Computed values

Calculations on Ga2La (No. 191) (at the lattice parameters of YGa2) with WC yield an electronic density of states near the Fermi level (within about 0.2 eV) of 0.640 states/eV per atom and a ⟨v_F⟩ of 4.221 10⁵ m/s.

With LDA (VWN), we obtain for rock-salt CdTe (Fm-3m) an electronic density of states near the Fermi level (within about 0.2 eV) of 0.473 states/eV per atom and a ⟨v_F⟩ of 5.615 10⁵ m/s.

With PBEsol, we obtain for IrCuAl3 (P3m1) (-3.6% biaxial strain in the (10-10) plane, other dimensions held) an electronic density of states near the Fermi level (within about 0.2 eV) of 0.200 states/eV per atom.

With PBE+SOC, we obtain for TaZrSi4 (No. 22) (at the lattice parameters of TiTaSi4) an electronic density of states near the Fermi level (within about 0.2 eV) of 0.193 states/eV per atom.